rhombohedral Y4NS2 (R-3m, no. 166)
functional: r2SCAN meta-GGA
field gradient Vzz (N): -0.28 ×10²¹ V/m²
field gradient's asymmetry (N): 0.00
quadrupole coupling size (N): 0.137 MHz
highest NQR line (N): 0.103 MHz
field gradient Vzz (S): 1.17 ×10²¹ V/m²
field gradient's asymmetry (S): 0.00

C14H18Br2N2Pd (P-1)
functional: r2SCAN+rVV10
field gradient Vzz (N): -3.47 ×10²¹ V/m²
field gradient's asymmetry (N): 0.41
quadrupole coupling size (N): 1.72 MHz
highest NQR line (N): 1.46 MHz
field gradient Vzz (Br): 38.8 ×10²¹ V/m²
field gradient's asymmetry (Br): 0.14

orthorhombic Y2Al intermetallic (Pnma, no. 62)
functional: r2SCAN meta-GGA
field gradient Vzz (Al): -1.08 ×10²¹ V/m²
field gradient's asymmetry (Al): 0.63
quadrupole coupling size (Al): 3.82 MHz
highest NQR line (Al): 1.07 MHz

SrIrIn4 (Pmma)
functional: r2SCAN meta-GGA
field gradient Vzz (Sr): -4.99 ×10²¹ V/m²
field gradient's asymmetry (Sr): 0.73
quadrupole coupling size (Sr): 36.8 MHz
highest NQR line (Sr): 5.85 MHz